compound, symmetry, method, shear modulus [GPa], Young's modulus [GPa], Poisson ratio, density [g/cm³], hydrostatic bulk modulus [GPa], universal anisotropy index
Nb2CuSb3, P-4m2, r2SCAN meta-GGA, 79.1, 197, 0.24, 8.58, 128, 0.38
Sr3Cu2IrO9, "P-3m1, No. 164", r2SCAN meta-GGA, 72.7, 188, 0.29, 6.81, 150, 0.14
Pd6BBi2, "Fm-3m, No. 225", r2SCAN meta-GGA, 19.5, 55.8, 0.43, 11.9, 132, 0.00
Nb3NiAl3Ge2, "P-62m, No. 189", r2SCAN meta-GGA, 76.1, 198, 0.30, 6.86, 169, 0.35